According to r²SCAN+rVV10, Y:Hf0.25Zr0.75O2 in the antipolar Pbca phase, 12.5 cation% Y, with compensating V_O on 3.12% of O sites (zero stress, one Zr21Hf7Y4O62 special quasirandom structure (SQS)) has an ECN of Y of 6.7, a mean bond length around Y of 2.285 Å, an ECN of Zr of 6.6, a mean bond length around Zr of 2.144 Å, an ECN of Hf of 6.5 and a mean bond length around Hf of 2.119 Å.